First-principles data

[r²SCAN] Y4InN5 (No. 156): V/N = 14.9 Å³/atom
[r²SCAN] Al2MoO6 (No. 57): V/N = 15.4 Å³/atom
[r2SCAN+rVV10] AuScTe3 (Cm), no spin: V/N = 29.1 Å³/atom
[r2SCAN+rVV10] ZnHfRuO6 (No. 19): V/N = 11.1 Å³/atom
[r2SCAN+U] Zn3Co2MnO6 (No. 6): V/N = 12.1 Å³/atom
[r²SCAN] LiSiB6 (No. 64): V/N = 8.8 Å³/atom
[r2SCAN+U] SrCeMnCrO6 (No. 7): V/N = 11.7 Å³/atom
[r²SCAN] V2Pd4Au (No. 12): V/N = 14.9 Å³/atom